Computed values

Task: estimate the r²SCAN+rVV10 result for a 3-atom Ru cluster on α-cristobalite SiO2(101) with 4.9 single silanols per nm² (remark: this method missed its lab check; reactions weren't searched for, so a lower one may exist).
Answer: energy of a form that breaks surface bonds, relative to the lowest intact form -1.09 eV

Q: What does DFT (PBEsol) give for a supported Al_4 cluster on θ-TaN(0001) terminated by a complete NH layer at the next N positions (remark: an idealized termination; the same calculation in r2SCAN+rVV10 missed its lab check; reactions weren't searched for, so a lower one may exist)?
A: The energy of a form that breaks surface bonds, relative to the lowest intact form is -2.00 eV.